formula, symmetry, functional, ordinary-ray index of refraction at a wavelength of 589 nm, "n (E ∥ c, λ = 589 nm)"
MgHfNi2Bi2, "I-42d, #122", r2SCAN shifted to the HSE06 gap + SOC, 4.44, 4.28